DFT results

We ran rev-vdW-DF2 on the band of the symmetric C-H stretch of CH3 bonded to Si (one mode per cell) at the reacting site after the step SiH3CH3(g) → SiH2CH3* + H* (at two bonded surface atoms (bare Si and bare Si)) on Si(110) with adsorbed H covering the rest of the surface (cell area 1.3 nm²) (remark: the product may have lower forms) and found that its harmonic wavenumber is 2937 cm⁻¹.
When a pair made of O-site S and Si-site C in α-quartz SiO2 (charge 0, C1 symmetry, local vibrational mode: the 2nd highest of 3, in a phonon gap) is calculated with PBEsol at r²SCAN's lattice (remark: its lab check passed, but had no case like this; may lie within the host's longitudinal optical band), the harmonic wavenumber is 884 cm⁻¹.